transition-state theory on PBEsol run on single Cu adatom at a close-packed step on vicinal Nb(110) (remark: the same calculation in r2SCAN+rVV10 missed its lab check on barriers) finished: rate per path of descending the step by a hop (25 °C) = 26 s⁻¹, rate per path of descending the step by a hop (100 °C) = 3800 s⁻¹, rate per path of descending the step by a hop (250 °C) = 1.1e+06 s⁻¹, rate per path of descending the step by a hop (400 °C) = 2.7e+07 s⁻¹